crystal; symmetry; system; functional; remark; result; expt.
TaAsCl; -; sheet, +1.6% uniaxial strain along a shortest lattice vector; PET-MAD-S 1.6 (machine-learned potential); -; "strain-induced change in total energy 1.134 meV per atom; uniaxial membrane stress (negative in compression) 0.703 N/m"; -
alpha-PtO2; P-3m1; +3.6% biaxial strain in the (0001) plane, other dimensions held; PET-MAD-S 1.6+D3(BJ) (machine-learned potential); -; "strain-induced change in total energy 43.14 meV per atom; mean in-plane stress σ_∥ (positive = tensile) 15.84 GPa"; -
Al6P3AsSb2; Pm; -; PBEsol; -; mean Al-site bond distance (CN = 4) 2.487 angstrom; -
LiBiO3; R-3c; -; PBE; -; calculated direct band gap 0.796 eV; LiBiO3 (Pccn): optical gap = 1.8 eV (diffuse reflectance)
TiPd2Hg; Fm-3m; in the TiPd2Zn lattice; PBEsol; -; "mean nearest-neighbor separation 2.658 angstrom; mean Hg-site bond distance (CN = 8) 2.658 angstrom"; -
TlAs; Pm-3m; -; LDA; -; E_form 0.28 eV atom⁻¹; -
HfMoTi2O8; Cmmm; -; TPSS; doubtful: it includes the strain energy of another functional's geometry; E_form -2.82 eV atom⁻¹; -
Al2NAs; P3m1; -; MACE-MPA-0 (machine-learned potential); -; E_form -0.68 eV atom⁻¹; -
cubic CaVO3; Pm-3m; -; SCAN; doubtful: it includes the strain energy of another functional's geometry; E_form -3.04 eV atom⁻¹; -
3C-SiC; F-43m; -; WC; -; relative energy E_rel (reference: P63mc structure) 0.46 meV per atom; -
Pd3Zn3Al2; Pmm2; at 9 GPa; PBE; -; "a-axis lattice constant 4.185 angstrom; unit-cell parameter b 5.535 angstrom; unit-cell edge length c 4.791 angstrom; density 8.521 g/cm^3; mean nearest-neighbor separation 2.627 angstrom; minimum first-shell coordination distance d_min of Pd 2.625 angstrom"; -
ordered W0.5Mo0.5Co3; P-6m2; -; PBEsol; -; "a-axis lattice constant 5.051 angstrom; unit-cell edge length c 4.045 angstrom; density 11.77 g/cm^3; mean nearest-neighbor separation 2.469 angstrom; minimum first-shell coordination distance d_min of W 2.520 angstrom; d_max from W to its first coordination shell 2.526 angstrom"; -
PtRhCo2; P2/m; -; LDA; -; "average DOS within approximately ±0.2 eV of the Fermi level 1.526 states/eV per atom; avg. Fermi velocity v_F 2.247 10⁵ m/s; spin polarization near E_F -54.74 %; maximum local spin moment 1.851 μ_B"; -
ordered MnGa0.5Al0.5; Pmmm; ferromagnetic (010) planes stacked antiferromagnetically; PBE; -; "density 6.419 g/cm^3; mean nearest-neighbor separation 2.618 angstrom"; -
Fe2IrNi5; I4/mmm; at 8 GPa; PBE; -; "a-axis lattice constant 5.016 angstrom; unit-cell edge length c 7.189 angstrom; density 10.97 g/cm^3; mean nearest-neighbor separation 2.508 angstrom"; -
GaAlBN3; P3m1; at 12 GPa; LAK; -; calculated energy band gap 3.79 eV; -